First-principles data

1. Hf6FeGe2 [P31m]: LDA density of states within about 0.4 eV of the Fermi energy 0.982 states/eV per atom